{"formula": "AcOsSiH", "sg": "P4/nmm", "xc": "HSE06", "theoretical band gap [eV]": 0.0}